First-principles data

With HSEsol, we obtain for the (001) surface plane of In2Cu2Sn in C2/c (5.7 Å thick) a theoretical band gap of 0.00 eV.
Calculations on the (110) surface plane of Hg2SeTe in I-42d (4.5 Å thick) with WC yield a theoretical band gap of 1.54 eV.
With HSE12s, we obtain for CdAs2 in P21/c a theoretical band gap of 0.62 eV. As measured, CdAs2 (I4122) has a band gap of 1.0 eV (approximate value, crystalline).
Calculations on the (100) surface plane of Pd3Se in Cmcm (7.7 Å thick) with GGA-PBEsol yield a theoretical band gap of 0.00 eV.
Calculations on the (010) surface of Ba2BiSbO6 in C2/m (12.0 Å film) with HISS yield a theoretical band gap of 3.08 eV.
With r²SCAN, we obtain for La2Pt2Pd4B in I4/mmm a theoretical band gap of 0.00 eV.
With PBEsol+DMFT, we obtain for CuAl2O4 in Fd-3m a theoretical band gap of 4.92 eV.
With HISS, we obtain for a (10-10)-oriented slab of Cu7Zn2 (~12 Å thick, outermost Cu replaced by Au) a theoretical band gap of 0.00 eV.